* wurtzite Al0.75Sc0.25N:Zr with 12.5% cation-site substitution and 4.17% of cation sites vacant for charge compensation, cell and ions relaxed to zero stress, single Al28Sc12Zr6N48 SQS cell: r2SCAN+rVV10 density 3.724 g/cc, effective polar-mode frequency perpendicular to the c-axis 586 1/cm, effective frequency of polar phonons polarized along c 412 1/cm
* gaseous IrCp(C2Me2)(CO), name: (2-butyne)(carbonyl)(cyclopentadienyl)iridium: ωB97M-V//ωB97X-D3(BJ) C 2p character of the added electron's orbital after structural rearrangement of the anion 52 %, Ir 5d character of the added electron's orbital after structural rearrangement of the anion 43 %, √⟨r²⟩ for the orbital holding the added electron in the rearranged anion 2.2 Å
* amorphous indium-gallium oxide (1:1 In:Ga), In atom (bonded to 5 O; 2.87 Å from the defect) at interstitial H (charge +1; as a hydroxyl; nearest metals Ga at 2.4 Å, In at 2.6 Å, In at 2.6 Å, In at 2.9 Å and In at 3.2 Å): r²SCAN (remark: such values missed their lab check, which had only other elements; a learned potential made the glass) indium-115 quadrupolar coupling C_Q -183 MHz, asymmetry parameter of the nuclear quadrupole interaction 0.79
* hydroxylated α-cristobalite SiO2(101) (single silanols, 4.9 OH/nm²), Cl atom (in Cl3H2HfO3Zr; bonded to Hf; accepting an H bond from O; one of 3 alike) of the adsorbed product of the step Zr-O-H* + HfCl4 → Zr-O-HfCl3* + HCl (earlier: ZrCl4 binds at O-H and loses Cl as HCl, then H2O replaces the grafted group's Cl with OH, releasing HCl (three times)), 0.61 nm⁻² coverage: r2SCAN on r2SCAN+rVV10 geometries (remark: the product may have lower forms) Bader charge on Cl in the ground state -0.67 e, Bader charge of Cl with the core hole (hole charge included) 0.07 e, ΔN_Bader of the adsorbate (core-hole state minus ground state, overestimates charge transfer) 0.08, spread of initial-state Cl 2p3/2 binding-energy shifts over like sites (maximum minus minimum) 0.28 eV